Calculated properties

Compound, Space group, System, Theory, Result
Ga2Al2P2AsSb, C2, "SL with (m, n) = (1, 1)", PET-OMat-S (machine-learned potential), modulus of rigidity (Hill average) 39.53 GPa; Hill-averaged Young's modulus 98.53 GPa; maximum phonon frequency at Γ (simulation cell) 408.9 1/cm; Poisson's ratio ν_H in the Hill approximation 0.246; empirically estimated Vickers hardness 5.969 GPa; longitudinal sound velocity v_l (polycrystalline) 5.434 km s⁻¹
Sn5PbLaCa, Pmm2, "SL with (m, n) = (1, 1)", DFT-PBEsol, average volume per atom 27 A^3/atom